Calculated properties

rev-vdW-DF2 run on Si in place of one Ni atom 1.4 Å below the Al-terminated NiAl(100) surface (remark: this method missed its lab check on pure metals; metastable, as the impurity lies over 1 eV lower away from the site) finished: seg. energy (ref. like site at depth 4.3 Å, negative favors this site) = -0.32 eV